Computed values

Calculations on Ba1 La3 Sb1 Te3 (R3m) with r²SCAN+rVV10 yield a surface energy of the most stable facet and termination of 0.88 J/m². Calculations on Cs1 Cu3 S2 (P-3m1) with r²SCAN+rVV10 yield a surface energy of the most stable facet and termination of 0.34 J/m². Calculations on N15 Sc14 Th1 (I4/m) with r²SCAN yield a surface energy of the most stable facet and termination of 0.92 J/m² and a work function Φ for the most stable facet and termination of 1.85 eV. Calculations on Si1 Sr2 Zn1 (P2_1/m) with r²SCAN yield a surface energy of the most stable facet and termination of 0.38 J/m² and a plan-view Si share of the lowest-surface-energy plane of 25 %.